DFT results

At the TM level, TaMo2Mn [Immm] shows an electronic density of states near the Fermi level (within about 0.2 eV) of 0.634 states/eV per atom and a Fermi velocity averaged over the Fermi surface of 5.507 10⁵ m/s.
According to PBEsol+DMFT, γ′-TaCo$_{3}$ has a largest screened d-shell local moment in the paramagnetic phase of 0.220 μB, a maximum instantaneous local moment of a d shell of 1.439 μB and a quasiparticle mass enhancement of 1.478.
At the rSCAN level, AlB2N3 [P3m1] (at 4.5 GPa) shows a theoretical minimum direct band gap of 4.875 eV.
According to PBE0-1/3+SOC, Cd3Se2Te [C2] (on the lattice of Hg3Se2Te) has a theoretical band gap of 1.6 eV.
At the rVV10 level, ordered Hf$_{0.25}$Zr$_{0.75}$Br$_{2}$ [No. 160] (on the lattice of HfZr3Cl8) shows a lowest q = 0 optical phonon frequency ν$_{opt}$ (minus sign if imaginary) of 105.8 cm^-1.
According to PET-OMAD-S (machine-learned potential), ordered AlP$_{0.6}$Sb$_{0.4}$ [No. 160] has a lowest q = 0 optical phonon frequency ν$_{opt}$ (minus sign if imaginary) of 41.28 cm^-1.
At the WC level, ordered Hf$_{0.5}$Ti$_{0.5}$Nb$_{4}$ [No. 65] (+4.5% biaxial strain in the (010) plane) shows an electronic density of states near the Fermi level (within about 0.2 eV) of 1.425 states/eV per atom.
At the LDA level, In1 Mg1 Sc2 [No. 225] shows an electronic density of states near the Fermi level (within about 0.2 eV) of 0.889 states/eV per atom and a Fermi velocity averaged over the Fermi surface of 2.284 10⁵ m/s.